Computed values

When cleavage of SiH3Cl* into SiH2Cl* + H* on a CoSi2(111) slab terminated by Si and pre-covered by 6.3 CH2CHCH2 per nm² (lateral cell area: 1.12 nm²) is calculated with optB88-vdW//rev-vdW-DF2 (remark: the same calculation in rev-vdW-DF2 missed its lab check on clean surfaces' barriers; the surface itself rearranges; the barrier may be too high, as the path starts above the reactants' lowest state; the layer rearranges into a higher form than its reference, and a lower one may exist; the search may have missed a lower arrangement of the layer; a lower path may have been missed; DFT didn't follow the whole path), the energy barrier for the surface reaction from the adsorbed initial state is 2.16 eV.
We ran r2SCAN on HSE06 geometries on a pair made of an yttrium-on-hafnium substitution and a boron-on-silicon substitution in hafnium orthosilicate (space group I4_1/amd, tetragonal) (charge -1, spin 1/2, about Cs symmetry, nucleus: Y with 8 O at 2.22 to 2.44 Å, part of the defect, 2.44 Å from the atom with the most spin) (remark: the isotropic part lacks core polarization) and found that its isotropic part of the ⁸⁹Y hyperfine tensor is -11.3 MHz and its ⁸⁹Y uniaxial hyperfine constant (A∥ − a_iso)/2 is -3.18 MHz.
When an O atom (bonded to 1 In and 2 Zn; 3.75 Å from the defect) at interstitial H (charge +1; as a hydroxyl; nearest metals Ga at 2.5 Å, In at 2.7 Å, Ga at 2.9 Å, In at 3.1 Å and Zn at 3.1 Å) in amorphous InGaZnO4 generated with a cooling rate of 3 K/ps is calculated with DFT-r2SCAN (remark: not checked against measurements; a learned potential made the glass; without the cell's charged background, about 0.2 eV higher per unit of positive charge; with the core hole its sign may differ), the initial-state O 1s core-level shift (CLS) from the mean O binding energy in the defect-free film is -0.87 eV and the ΔEB(O 1s, initial state) with respect to the same site in the defect-free cell is 0.05 eV.
When the solute Si on the (111) surface of Rh (space group Fm-3m) (unreconstructed, with the B step (close-packed, with a triangular microfacet), on the vicinal (332) surface with terraces 12.3 Å wide, one Si per 8.0 Å of step, with Si attached to the step as an adatom) is calculated with DFT-PBEsol (remark: converged only to about 0.04 eV), the change in work function (Φ − Φ_clean) is 0.14 eV.
When perovskite SrZrO3 with 2 Nb substituting for Zr and 1 Sr vacancy per 8 formula units (0 K clamped monodomain response, lowest-energy atomic arrangement found, zero-stress geometry in P1, axes apc ≤ bpc ≤ cpc) is calculated with DFT-PBEsol (remark: the same calculation in r2SCAN+rVV10 missed its lab check; the cell is polar, so this may be a frozen ferroelectric's response), the minimum eigenvalue of the total (electronic + ionic) dielectric tensor is 48.6, the median eigenvalue of the static permittivity tensor εs is 60.9 and the largest principal component of the total (electronic + ionic) static dielectric tensor is 66.1.
When a pair made of an oxygen-site vacancy and an aluminum-on-silicon substitution in α-quartz silicon dioxide (total magnetic moment 0 μB for q = +1 and 1 μB for q = 0, metastable configuration at q = +1) is calculated with DFT-r2SCAN (remark: it has rearranged away from the named sites; one charge is never the lowest (negative U); such values missed their lab check), the Franck–Condon shift dFC in charge state +1, from the geometry of charge state 0 is 2.79 eV and the Franck–Condon shift dFC in charge state 0, from the geometry of charge state +1 is 2.74 eV.
When an O atom (bonded to 1 In and 3 Zn; to 1 In and 4 Zn without the defect; 2.29 Å from the defect) at an O vacancy (charge +2; the missing O was bonded to 4 Zn; nearest metals Zn at 1.9 Å, Zn at 1.9 Å, Zn at 2.1 Å, Zn at 2.3 Å and Zn at 3.4 Å) in amorphous In-Zn oxide (In:Zn = 1:5) is calculated with HSE06 on r2SCAN geometries (remark: such values missed their lab check; a learned potential made the glass; includes a lasting rearrangement of the glass; the sign means little, as η is near 1), the ¹⁷O quadrupolar coupling constant C_Q is -2.87 MHz.
When an In atom (bonded to 5 O; to 6 O without the defect; 3.63 Å from the defect) at interstitial H (charge -1; as H on metal; nearest metals In at 1.8 Å, In at 2.1 Å, Ga at 2.7 Å, Ga at 2.8 Å and In at 3.2 Å) in amorphous In-Ga-Zn-O (In:Ga:Zn = 2:3:1) is calculated with DFT-r2SCAN (remark: such values missed their lab check, which had only other elements; a learned potential made the glass; the structure isn't a minimum in HSE06; usually not the lowest form at this charge; includes a lasting rearrangement of the glass), the ¹¹⁵In nuclear quadrupole coupling constant (C_Q) is 202 MHz and the quadrupole asymmetry parameter η is 0.46.